Simulation summary

Task: estimate the r²SCAN result for Hf vacancy (V_Hf) in amorphous Hf41Si11N48 (mean across local environments, one per site) (remark: not checked against measurements; a learned potential made the glass; sites were chosen for an easy hop of the host's atom).
Answer: barrier for a nearby hafnium atom to jump into the vacant site 1.81 eV